First-principles data

* Ag1 O3 Te1 Tl1 (Iba2, orthorhombic): r²SCAN and r²SCAN+rVV10 (remark: signs depend on the cell's orientation) ionic contribution to the electro-optic coefficient r13 -0.74 pm/V, ionic contribution to the electro-optic coefficient r23 -1.59 pm/V, ionic contribution to the electro-optic coefficient r42 -1.52 pm/V, ionic contribution to the electro-optic coefficient r51 -0.27 pm/V, ionic contribution to the electro-optic coefficient r33 0.36 pm/V
* Mg2 S1 Te1 (R3m, rhombohedral): r²SCAN and r²SCAN+rVV10 (remark: signs depend on the cell's orientation) ionic contribution to the electro-optic coefficient r13 0.14 pm/V, ionic contribution to the electro-optic coefficient r33 1.46 pm/V, ionic contribution to the electro-optic coefficient r51 -0.28 pm/V, ionic contribution to the electro-optic coefficient r22 -0.45 pm/V
* In2AlAs3 (I-4m2): r²SCAN and r²SCAN+rVV10 (remark: signs depend on the cell's orientation) ionic contribution to the electro-optic coefficient r51 0.75 pm/V, ionic contribution to the electro-optic coefficient r13 1.10 pm/V
* W3MoSe2S6 (P3m1): r²SCAN and r²SCAN+rVV10 (remark: signs depend on the cell's orientation) ionic contribution to the electro-optic coefficient r33 0.01 pm/V, ionic contribution to the electro-optic coefficient r51 0.00 pm/V, ionic contribution to the electro-optic coefficient r13 0.00 pm/V, ionic contribution to the electro-optic coefficient r22 -0.01 pm/V
* Mo1 S1 Te1 (R3m, rhombohedral): r²SCAN and r²SCAN+rVV10 (remark: signs depend on the cell's orientation) ionic contribution to the electro-optic coefficient r33 -1.13 pm/V, ionic contribution to the electro-optic coefficient r13 -0.22 pm/V, ionic contribution to the electro-optic coefficient r51 -0.19 pm/V, ionic contribution to the electro-optic coefficient r22 0.13 pm/V
* F7 Ge1 In1 (P2_1, monoclinic): DFT (r2SCAN) (remark: signs depend on the cell's orientation) ionic contribution to the electro-optic coefficient r61 -0.35 pm/V, ionic contribution to the electro-optic coefficient r32 0.23 pm/V, ionic contribution to the electro-optic coefficient r41 -0.07 pm/V, ionic contribution to the electro-optic coefficient r12 0.15 pm/V, ionic contribution to the electro-optic coefficient r63 0.12 pm/V, ionic contribution to the electro-optic coefficient r52 0.02 pm/V
* Au1 Cu1 O4 Y2 (P-6m2, hexagonal): DFT (r2SCAN) (remark: signs depend on the cell's orientation) ionic contribution to the electro-optic coefficient r22 -0.03 pm/V
* Ga1 In1 S1 Te3 Zn1 (P1, triclinic): r²SCAN and r²SCAN+rVV10 (remark: signs depend on the cell's orientation) ionic contribution to the electro-optic coefficient r52 -0.75 pm/V, ionic contribution to the electro-optic coefficient r41 -0.79 pm/V, ionic contribution to the electro-optic coefficient r63 -0.35 pm/V, ionic contribution to the electro-optic coefficient r22 -0.47 pm/V, ionic contribution to the electro-optic coefficient r53 -0.59 pm/V, ionic contribution to the electro-optic coefficient r21 0.19 pm/V
* Mo1 S3 Se1 W1 (P-6m2, hexagonal): r²SCAN and r²SCAN+rVV10 (remark: signs depend on the cell's orientation) ionic contribution to the electro-optic coefficient r22 -0.03 pm/V
* Al6 Ca4 O16 S1 (I-4, tetragonal): DFT (r2SCAN) (remark: signs depend on the cell's orientation) ionic contribution to the electro-optic coefficient r63 0.65 pm/V, ionic contribution to the electro-optic coefficient r41 0.59 pm/V, ionic contribution to the electro-optic coefficient r13 -0.38 pm/V, ionic contribution to the electro-optic coefficient r51 -0.03 pm/V
* DyNiBi (F-43m): DFT (r2SCAN) (remark: signs depend on the cell's orientation) ionic contribution to the electro-optic coefficient r41 -0.75 pm/V
* CdGa4P4S (R3m): DFT (r2SCAN) (remark: signs depend on the cell's orientation) ionic contribution to the electro-optic coefficient r33 0.53 pm/V, ionic contribution to the electro-optic coefficient r22 -0.38 pm/V, ionic contribution to the electro-optic coefficient r51 -0.15 pm/V, ionic contribution to the electro-optic coefficient r13 -0.23 pm/V
* As1 Mg1 P1 Sn1 (I2_12_12_1, orthorhombic): r²SCAN and r²SCAN+rVV10 (remark: signs depend on the cell's orientation) ionic contribution to the electro-optic coefficient r63 0.70 pm/V, ionic contribution to the electro-optic coefficient r41 0.55 pm/V, ionic contribution to the electro-optic coefficient r52 0.72 pm/V
* La1 Sb1 Sr1 Te1 (R3m, rhombohedral): r²SCAN and r²SCAN+rVV10 (remark: signs depend on the cell's orientation) ionic contribution to the electro-optic coefficient r33 -1.33 pm/V, ionic contribution to the electro-optic coefficient r13 -2.02 pm/V, ionic contribution to the electro-optic coefficient r51 -1.26 pm/V, ionic contribution to the electro-optic coefficient r22 0.32 pm/V
* LaTiTaO6 (C2): DFT (r2SCAN) (remark: signs depend on the cell's orientation) ionic contribution to the electro-optic coefficient r43 -1.24 pm/V, ionic contribution to the electro-optic coefficient r12 -0.89 pm/V, ionic contribution to the electro-optic coefficient r32 -0.60 pm/V, ionic contribution to the electro-optic coefficient r52 0.61 pm/V, ionic contribution to the electro-optic coefficient r41 0.55 pm/V, ionic contribution to the electro-optic coefficient r22 0.39 pm/V
* N12 P6 S1 Zn4 (I-43m, cubic): DFT (r2SCAN) (remark: signs depend on the cell's orientation) ionic contribution to the electro-optic coefficient r41 -0.13 pm/V
* BiMgO2F (P4mm): DFT (r2SCAN) (remark: signs depend on the cell's orientation) ionic contribution to the electro-optic coefficient r33 1.33 pm/V, ionic contribution to the electro-optic coefficient r51 2.60 pm/V, ionic contribution to the electro-optic coefficient r13 0.91 pm/V
* Ag2 Al1 S4 Sb1 (P1, triclinic): DFT (r2SCAN) (remark: signs depend on the cell's orientation) ionic contribution to the electro-optic coefficient r52 -3.58 pm/V, ionic contribution to the electro-optic coefficient r63 -2.98 pm/V, ionic contribution to the electro-optic coefficient r11 -2.64 pm/V, ionic contribution to the electro-optic coefficient r62 -3.84 pm/V, ionic contribution to the electro-optic coefficient r53 -4.25 pm/V, ionic contribution to the electro-optic coefficient r23 -3.04 pm/V
* Ba1 N4 Sr1 Ti2 (P4mm, tetragonal): DFT (r2SCAN) (remark: signs depend on the cell's orientation) ionic contribution to the electro-optic coefficient r33 -0.08 pm/V, ionic contribution to the electro-optic coefficient r13 0.04 pm/V, ionic contribution to the electro-optic coefficient r51 0.37 pm/V
* Be1 S4 Zn3 (I-42m, tetragonal): DFT (r2SCAN) (remark: signs depend on the cell's orientation) ionic contribution to the electro-optic coefficient r41 0.23 pm/V, ionic contribution to the electro-optic coefficient r63 0.23 pm/V
* CdBeS2 (I-42d): DFT (r2SCAN) (remark: signs depend on the cell's orientation) ionic contribution to the electro-optic coefficient r63 -0.92 pm/V, ionic contribution to the electro-optic coefficient r41 -0.15 pm/V
* KCa(CO3)F (P-6m2): DFT (r2SCAN) (remark: signs depend on the cell's orientation) ionic contribution to the electro-optic coefficient r22 -2.50 pm/V
* Cu2 S2 Si1 Te2 Zn1 (C2, monoclinic): DFT (r2SCAN) (remark: signs depend on the cell's orientation) ionic contribution to the electro-optic coefficient r32 0.57 pm/V, ionic contribution to the electro-optic coefficient r63 0.37 pm/V, ionic contribution to the electro-optic coefficient r52 0.33 pm/V, ionic contribution to the electro-optic coefficient r43 0.22 pm/V, ionic contribution to the electro-optic coefficient r41 0.08 pm/V, ionic contribution to the electro-optic coefficient r22 0.69 pm/V
* calciotantite (CaTa4O11): DFT (r2SCAN) (remark: signs depend on the cell's orientation) ionic contribution to the electro-optic coefficient r41 -0.66 pm/V
* Ba1 Mo2 O9 Te1 (P2_1, monoclinic): DFT (r2SCAN) (remark: signs depend on the cell's orientation) ionic contribution to the electro-optic coefficient r12 6.21 pm/V, ionic contribution to the electro-optic coefficient r32 5.32 pm/V, ionic contribution to the electro-optic coefficient r22 4.55 pm/V, ionic contribution to the electro-optic coefficient r61 4.52 pm/V, ionic contribution to the electro-optic coefficient r52 -2.29 pm/V, ionic contribution to the electro-optic coefficient r43 1.32 pm/V
* alpha-quartz-type BAsO4: DFT (r2SCAN) (remark: signs depend on the cell's orientation) ionic contribution to the electro-optic coefficient r11 -0.06 pm/V, ionic contribution to the electro-optic coefficient r41 -0.22 pm/V
* Ag4ZrSe4 (I-42m): r²SCAN and r²SCAN+rVV10 (remark: signs depend on the cell's orientation) ionic contribution to the electro-optic coefficient r41 1.20 pm/V, ionic contribution to the electro-optic coefficient r63 1.42 pm/V
* Ga1 In1 S2 Se2 Zn1 (C2, monoclinic): DFT (r2SCAN) (remark: signs depend on the cell's orientation) ionic contribution to the electro-optic coefficient r43 -0.92 pm/V, ionic contribution to the electro-optic coefficient r61 0.52 pm/V, ionic contribution to the electro-optic coefficient r32 -0.53 pm/V, ionic contribution to the electro-optic coefficient r12 0.26 pm/V, ionic contribution to the electro-optic coefficient r63 -0.14 pm/V, ionic contribution to the electro-optic coefficient r52 -0.13 pm/V
* Sr2MgAsP (Cmc21): r²SCAN and r²SCAN+rVV10 (remark: signs depend on the cell's orientation) ionic contribution to the electro-optic coefficient r33 -1.57 pm/V, ionic contribution to the electro-optic coefficient r23 0.84 pm/V, ionic contribution to the electro-optic coefficient r42 0.65 pm/V, ionic contribution to the electro-optic coefficient r13 0.47 pm/V, ionic contribution to the electro-optic coefficient r51 0.08 pm/V
* Mg1 O6 V2 (Amm2, orthorhombic): DFT (r2SCAN) (remark: signs depend on the cell's orientation) ionic contribution to the electro-optic coefficient r51 2.58 pm/V, ionic contribution to the electro-optic coefficient r33 0.07 pm/V, ionic contribution to the electro-optic coefficient r42 -0.49 pm/V, ionic contribution to the electro-optic coefficient r13 -0.38 pm/V, ionic contribution to the electro-optic coefficient r23 -0.07 pm/V
* Na2ZnGe2S6 (Cc): DFT (r2SCAN) (remark: signs depend on the cell's orientation) ionic contribution to the electro-optic coefficient r62 0.44 pm/V, ionic contribution to the electro-optic coefficient r21 0.52 pm/V, ionic contribution to the electro-optic coefficient r11 0.35 pm/V, ionic contribution to the electro-optic coefficient r13 -0.31 pm/V, ionic contribution to the electro-optic coefficient r51 -0.30 pm/V, ionic contribution to the electro-optic coefficient r53 0.06 pm/V
* AsOF3 (P1): r²SCAN and r²SCAN+rVV10 (remark: signs depend on the cell's orientation) ionic contribution to the electro-optic coefficient r11 -0.84 pm/V, ionic contribution to the electro-optic coefficient r22 1.14 pm/V, ionic contribution to the electro-optic coefficient r51 -0.90 pm/V, ionic contribution to the electro-optic coefficient r33 1.10 pm/V, ionic contribution to the electro-optic coefficient r31 0.43 pm/V, ionic contribution to the electro-optic coefficient r13 -0.59 pm/V